Computed values

compound	symmetry	case	method	remark	E_form [eV]
Sc6ZnGeN8	P-42m	point defect Zn_Sc⁰ (site 3 of 3), relative to the pure elements, supercell of 32 atoms	r²SCAN	-	5.2
Ti3Au4	I4/mmm	point defect V_Au⁰ (14-fold site), Au-rich environment, 35 atoms per supercell	GGA-PBEsol	-	2.0
Cs2RhF4Cl2	I4/mmm	point defect V_Cs⁰, relative to the pure elements, supercell of 36 atoms	HSE	doubtful: it includes the strain energy of another functional's geometry	6.0
Ca5InGa2	Fmmm	neutral In interstitial, 32-atom cell, from the pure elements	GGA-PBEsol	-	0.4
NaLaTi2O6	Pmn21	point defect V_O⁰ (site 2 of 4), relative to the pure elements, supercell of 40 atoms	r²SCAN	-	5.6
HfCoAl	P31m	point defect V_Co⁰ (6-fold site), relative to the pure elements, supercell of 27 atoms	vdW-DF-cx	doubtful: it includes the strain energy of another functional's geometry	1.0
Ga2S2Se	I41md	point defect V_S⁰, relative to the pure elements, supercell of 40 atoms	PET-OMat-S (machine-learned potential)	-	2.2
Ga5AlSb6	Pmm2	neutral O interstitial, 24-atom cell, from the pure elements	mBEEF	doubtful: it includes the strain energy of another functional's geometry	-2.4
RuIn2	P4/mmm	point defect In_Ru⁰, In-rich environment, 24 atoms per supercell	AM05	doubtful: it includes the strain energy of another functional's geometry	1.6
In7Al	Fm-3m	point defect V_Al⁰, Al-rich environment, 32 atoms per supercell	HSE	doubtful: it includes the strain energy of another functional's geometry	-0.4
LiRaFeF6	P312	point defect Cu_i⁰, relative to the pure elements, supercell of 27 atoms	GGA-PBEsol	-	2.1
Y2Pt3AgGe4	P-4m2	neutral Y-on-Pt antisite (5-fold site), 30-atom cell, from the pure elements	HSE	doubtful: it includes the strain energy of another functional's geometry	3.3
Au6Cu3Ga2	P-1	point defect Au_Ga⁰, relative to the pure elements, supercell of 33 atoms	PET-OMAD-S (machine-learned potential)	-	0.5
Ta2V3Co	R-3m	point defect N_i⁰, relative to the pure elements, supercell of 24 atoms	GGA-PBEsol	-	-0.9
SnGe15	Amm2	neutral Ge vacancy (site 7 of 11), 32-atom cell, Sn-rich	GGA-PBEsol	doubtful	1.4
Ru3PtPd2Si3	Pm	point defect Ru_Si⁰ (site 3 of 3), relative to the pure elements, supercell of 36 atoms	GGA-PBEsol	-	3.3
Sc4AgZnGa2	R-3m	point defect V_Sc⁰ (8-fold site), relative to the pure elements, supercell of 32 atoms	MACE-MPA-0 (machine-learned potential)	-	1.9
Sc4Ru3In	P4/mmm	neutral Sc vacancy, 32-atom cell, from the pure elements	GGA-PBEsol	-	3.3
ZrTiAs2	R3m	point defect As_Zr⁰, relative to the pure elements, supercell of 28 atoms	HSE	doubtful: it includes the strain energy of another functional's geometry	3.4
Sn2Ge7C3	Cm	point defect V_Ge⁰ (site 1 of 7), relative to the pure elements, supercell of 48 atoms	BEEF-vdW	doubtful: it includes the strain energy of another functional's geometry	1.1
Ta2TiC2Si	I4mm	neutral Si vacancy, 30-atom cell, from the pure elements	SCAN+rVV10	doubtful: it includes the strain energy of another functional's geometry	1.5
half-Heusler TmNiSb	-	point defect Sb_Ni⁰, relative to the pure elements, supercell of 24 atoms	HSE	doubtful: it includes the strain energy of another functional's geometry	-11.4
TiCu6Al6	C2/m	point defect C_i⁰, relative to the pure elements, supercell of 26 atoms	r²SCAN	-	1.9
W2Mo2STe7	P1	point defect Mo_i⁰, relative to the pure elements, supercell of 24 atoms	r²SCAN	doubtful: it includes the strain energy of another functional's geometry	3.2